Calculated properties

With DFT (r2SCAN), we obtain for Hf7SiO16 [No. 2] an elastic stiffness constant C24 of -37.0 GPa, an elastic stiffness constant C25 of 14.7 GPa, an elastic stiffness constant C26 of 0.0 GPa, an elastic stiffness constant C34 of -16.6 GPa, an elastic stiffness constant C35 of 8.5 GPa and an elastic stiffness constant C36 of 11.5 GPa.
Calculations on BiTiNbO6 [No. 1] with DFT (r2SCAN) yield an elastic stiffness constant C11 of 186 GPa, an elastic stiffness constant C12 of 78.3 GPa, an elastic stiffness constant C13 of 102 GPa, an elastic stiffness constant C22 of 170 GPa, an elastic stiffness constant C23 of 71.9 GPa and an elastic stiffness constant C33 of 224 GPa.
With DFT (r2SCAN), we obtain for Ca4Cu4Si3 [No. 63] an elastic stiffness constant C44 of 23.9 GPa, an elastic stiffness constant C55 of 52.7 GPa and an elastic stiffness constant C66 of 23.8 GPa.
Calculations on Ba3Ga2HfO8 [No. 164] with DFT (r2SCAN) yield an elastic stiffness constant C11 of 196 GPa, an elastic stiffness constant C12 of 62.4 GPa, an elastic stiffness constant C13 of 52.5 GPa, an elastic stiffness constant C33 of 238 GPa, an elastic stiffness constant C44 of 38.5 GPa and an elastic stiffness constant C14 of -7.5 GPa.
Calculations on PdAu2Ga4 [No. 12] with DFT (r2SCAN) yield an elastic stiffness constant C44 of 24.0 GPa, an elastic stiffness constant C55 of 48.5 GPa, an elastic stiffness constant C66 of 43.7 GPa, an elastic stiffness constant C15 of -12.2 GPa, an elastic stiffness constant C25 of -9.4 GPa and an elastic stiffness constant C35 of 1.7 GPa.
Calculations on NbRuB [No. 51] with DFT (r2SCAN) yield an elastic stiffness constant C11 of 497 GPa, an elastic stiffness constant C12 of 233 GPa, an elastic stiffness constant C13 of 145 GPa, an elastic stiffness constant C22 of 350 GPa, an elastic stiffness constant C23 of 252 GPa and an elastic stiffness constant C33 of 497 GPa.
With DFT (r2SCAN), we obtain for Zr6SnBi [No. 38] an elastic stiffness constant C11 of 191 GPa, an elastic stiffness constant C12 of 79.3 GPa, an elastic stiffness constant C13 of 59.4 GPa, an elastic stiffness constant C22 of 138 GPa, an elastic stiffness constant C23 of 74.6 GPa and an elastic stiffness constant C33 of 184 GPa.
With r2SCAN+rVV10, we obtain for CsBiCl14 [No. 1] an elastic stiffness constant C11 of 12.5 GPa, an elastic stiffness constant C12 of 6.1 GPa, an elastic stiffness constant C13 of 6.9 GPa, an elastic stiffness constant C22 of 17.6 GPa, an elastic stiffness constant C23 of 6.1 GPa and an elastic stiffness constant C33 of 10.2 GPa.